DFT results

Reacted SiH3(NMe2) (split into C2H6NSi (on Mo) and 3 × H (on Mo)) on clean Mo(110) surface (adsorbed at an areal density of 0.89/nm²) was studied in r²SCAN on r²SCAN+rVV10 geometries (remark: other products may be lower), where its work function of the adsorbate-covered surface equals 4.02 eV.

Within r²SCAN on r²SCAN+rVV10 geometries, intact adsorbed 1,2,4-triazole on clean Co(0001) surface (adsorbed at an areal density of 1.19/nm²) is found to have a work function of the adsorbate-covered surface of 3.91 eV.

Within r²SCAN on r²SCAN+rVV10 geometries, intact adsorbed RuCpEt(CO)2 on bare Cu(111) (coverage 1.14 per nm²) is found to have a work function of the adsorbate-covered surface of 3.55 eV.

The adsorbed product of the step O-H* + AlMe3 → O-AlMe2* + CH4 on O/TiN(111) (1 ML in bulk-continuation N sites, 1/3 of the O present as OH) (adsorbed at an areal density of 1.08/nm²) was studied in r²SCAN on r²SCAN+rVV10 geometries (remark: an idealized termination; the product may have lower forms), where its work function of the adsorbate-covered surface equals 4.23 eV.